Computed values

When Ta(N(CH3)2)2N adsorbed on N-terminated ε-TaN(10-11) is calculated with optB88-vdW//rev-vdW-DF2 (remark: the same calculation in rev-vdW-DF2 missed its lab check), the formation energy w.r.t. Ta(s) + CH4(g) + NH3(g) + H2(g) is -1.26 eV.

When acetylacetone (enol) adsorbed on amorphous SiO2 film surface with an areal OH density of 4.1/nm² (A = 1.45 nm² per cell) is calculated with transition-state theory on HSE06-D3(BJ)//r2SCAN+rVV10 (remark: not checked against measurements; one patch of a glass that a learned potential made; the slab has a lower form), the Arrhenius E_des for intact molecular desorption at 250 °C is 1.09 eV, the 150 °C rate constant for desorption as the intact molecule, as log10(k/s⁻¹) is 5.1, the 250 °C rate constant for desorption as the intact molecule, as log10(k/s⁻¹) is 7.6, the 350 °C rate constant for desorption as the intact molecule, as log10(k/s⁻¹) is 9.3 and the 450 °C rate constant for desorption as the intact molecule, as log10(k/s⁻¹) is 10.5.

When a La substitutional on B (La_B) in cubic boron arsenide (uncharged defect, lanthanum relaxed away from the ideal site) is calculated with DFT (r2SCAN) (remark: rough, as an atom is too loosely held to be harmonic; its structure depends on the supercell's size), the La self-force constant along the softest principal axis is 10.2 eV/Å², the middle eigenvalue of the on-site force-constant matrix of La is 23.2 eV/Å² and the on-site force constant of La along the stiffest direction is 23.3 eV/Å².

We ran r2SCAN with HSE06 band edges on a Mo substitutional on Be (Mo_Be) in wurtzite beryllium oxide (space group P63mc) (optimal growth conditions for doping, Mo at 0 eV and Be at -2.78 eV on a chemical-potential scale where the pure elements are 0) (remark: not checked against measurements) and found that its E_form at the VBM (q = +1) is 1.55 eV, its E_form at the VBM (q = 0) is 7.02 eV, its E_form at the VBM (q = -1) is 13.89 eV, its E_form at the VBM (q = -2) is 22.27 eV and its defect formation energy with E_F halfway between the VBM and CBM is 6.34 eV.

We ran LC-ωPBE-D3(BJ)/SMD//B3LYP-D4 on OH⁻-induced splitting of Ga(OH)2(H2O)-SbH2 (GaSb model cluster) at its Ga–Sb bond under aqueous conditions (1 M etchant, +3 explicit H2O, hydrolytic cleavage) (remark: this method missed its lab check; the metal has fewer neighbors than in many solids, so may react far more easily than its film; the metal may hold too few waters; ωB97M-V's barriers on metals are below measured ones) and found that its Gibbs free energy barrier at 25 °C (largest rise from the reactants or any preceding minimum) is 78.7 kJ/mol and its log10 k (Eyring, per bond, k in s⁻¹, 25 °C, 1 M etchant) is -1.0.

When the gas-phase reaction Ir(C5Me5)(CO)2 → Ir(CO)2 + C5Me5 is calculated with PBE0-D3(BJ) (remark: not checked against measurements; spin-orbit coupling is treated only roughly), the bond dissociation energy at 298 K (as an enthalpy) is 385.7 kJ/mol and the reaction entropy at 298 K and 1 bar is 208 J/(mol K).

We ran r2SCAN+rVV10 on the band of the bend of OH bonded to two Al and Hf (mixed with the bend of OH bonded to two Al; the highest in wavenumber of 3 such; one mode per cell) at the reacting site after the step O-H* + Hf(OMe)4 → O-Hf(OMe)3* + MeOH on α-Al2O3(0001) (hydroxylated, bridging OH: 15.3 nm⁻²) (in-plane cell area of 1.4 nm²) (remark: not checked against measurements; the product may have lower forms) and found that its surface-normal component of the infrared intensity per cell is 52 km/mol.

We ran RPBE//rev-vdW-DF2 on adsorbed AlH3I on the Al-terminated γ-TiAl(110) surface (remark: the same calculation in rev-vdW-DF2 missed its lab check; a bond is so stretched that an adsorbate may be little more than its pieces) and found that its reaction energy of formation from solid aluminum, gaseous HI and gaseous H2 is -1.95 eV.

We ran HSE06 ΔSCF on r2SCAN+rVV10 geometries on an F atom (bonded to Al of the surface) of reacted SiF4 (split into F3Si (on Al and N) and F (on Al)) on clean AlN(10-10) surface (areal coverage of 1.08 per square nanometer) (remark: not checked against measurements; other products may be lower) and found that its F 1s core-level shift with respect to Si-bound F in gaseous SiF4 is -4.69 eV.

We ran DFT (r2SCAN) on an O vacancy with added NH near the interface of amorphous HfO2 on amorphous In2O3 (1.3 Å into the amorphous In2O3 from interface 1) (remark: one site in one model; one charge is only metastable; the glass itself may hold the carrier; the passivant doesn't stay bonded at the defect; a nearby site is lower; a lower state of another sort isn't counted; includes a wider rearrangement of the stack; its depth differs with its charge; the same calculation in HSE06 missed its lab check) and found that its E(+4/+3) − E_V, with E_V of amorphous In2O3 is 1.53 eV.

We ran BEEF-vdW on rev-vdW-DF2 geometries on an ordered monolayer of the amine C10H6F17N (R-NH2 → RNH2*, R = 1H,1H,2H,2H-perfluorodecyl) on bare (001)-oriented monoclinic WO3 surface (1.84 molecules/nm², 1 per cell) (remark: not checked against measurements) and found that its SAM formation energy per molecule vs the unfunctionalized surface and gas-phase precursor (negative if exothermic) is -1.87 eV.

We ran CCSD(T)//ωB97X-D3(BJ) on gaseous SiH3(SMe) (name: (methanethiolato)silane) (remark: not checked against measurements; the ion is at best metastable) and found that its AEA (anion consists of loosely bound fragments) is -0.04 eV and its negative-ion vertical detachment energy (ion made up of loosely held fragments) is 3.27 eV.